Crystal & Symmetry & Theory & Result & measured \\
\hline
tetragonal lanthanum tetrahydride (LaH$_4$) & I4/mmm & r2SCAN+rVV10 & crystal density 5.16 g cm⁻³; formation energy ΔE$_{cp}$ relative to the most competing phases 255 meV/atom; E$_{coh}$ 3.02 eV per atom; D(E$_F$) 0.25 per eV per atom & - \\
orthorhombic ThMo$_2$SiC & Cmcm & r²SCAN & crystal density 9.15 g cm⁻³; formation energy ΔE$_{cp}$ relative to the most competing phases -47 meV/atom; E$_{coh}$ 6.40 eV per atom; D(E$_F$) 0.37 per eV per atom & - \\
CsAlGeTe3 & Cmcm & r2SCAN+rVV10 & crystal density 4.92 g cm⁻³; formation energy ΔE$_{cp}$ relative to the most competing phases 42 meV/atom; E$_{coh}$ 3.33 eV per atom & - \\
Hg3TeF6 & P1 & rev-vdW-DF2 & crystal density 6.94 g cm⁻³ & - \\
cubic Sr$_3$SnS$_4$ & Pm$\bar{3}$m & r²SCAN & crystal density 3.94 g cm⁻³; E$_{coh}$ 4.51 eV per atom & - \\
SrNi2 & P4/nmm & GGA-PBE & crystal density 5.43 g cm⁻³; formation energy ΔE$_{cp}$ relative to the most competing phases 125 meV/atom; E$_{coh}$ 3.61 eV per atom; D(E$_F$) 1.57 per eV per atom & - \\
C14 Laves phase ScTc2 & P63/mmc & GGA-PBEsol & crystal density 8.12 g cm⁻³; D(E$_F$) 1.13 per eV per atom & - \\
hexagonal NaPtP & P$\bar{6}$m2 & GGA-PBEsol & crystal density 6.94 g cm⁻³; D(E$_F$) 0.45 per eV per atom & - \\
tetragonal Sr$_2$SnGeO$_6$ & I4/m & r²SCAN & crystal density 6.35 g cm⁻³; formation energy ΔE$_{cp}$ relative to the most competing phases 45 meV/atom; E$_{coh}$ 5.23 eV per atom & - \\
defect chalcopyrite mercury thiogallate & - & r2SCAN+rVV10 & crystal density 4.96 g cm⁻³; formation energy ΔE$_{cp}$ relative to the most competing phases -26 meV/atom; E$_{coh}$ 3.41 eV per atom & density 5 g/cm³ (defect chalcopyrite) \\
monoclinic RaPdN$_2$ & P2/m & r²SCAN & crystal density 7.01 g cm⁻³; formation energy ΔE$_{cp}$ relative to the most competing phases 201 meV/atom; E$_{coh}$ 4.00 eV per atom; D(E$_F$) 0.41 per eV per atom & - \\
ReZn4 & I4/m & GGA-PBEsol & crystal density 10.76 g cm⁻³; D(E$_F$) 0.73 per eV per atom & - \\
KCu3Se2 & C2/m & r2SCAN+rVV10 & crystal density 5.60 g cm⁻³; formation energy ΔE$_{cp}$ relative to the most competing phases 25 meV/atom; E$_{coh}$ 3.63 eV per atom & - \\
moncheite (platinum ditelluride) & - & r2SCAN+D4 & crystal density 9.91 g cm⁻³; formation energy ΔE$_{cp}$ relative to the most competing phases -81 meV/atom; D(E$_F$) 0.40 per eV per atom & density 10.16 g/cm³ (moncheite) \\
cubic Ra$_2$MgPdH$_6$ & Fm$\bar{3}$m & r²SCAN & crystal density 6.79 g cm⁻³; formation energy ΔE$_{cp}$ relative to the most competing phases 126 meV/atom; E$_{coh}$ 2.68 eV per atom; D(E$_F$) 0.04 per eV per atom & - \\
orthorhombic MoReB$_2$ & Amm2 & r²SCAN & crystal density 12.46 g cm⁻³; formation energy ΔE$_{cp}$ relative to the most competing phases 130 meV/atom; E$_{coh}$ 6.70 eV per atom; D(E$_F$) 0.42 per eV per atom & - \\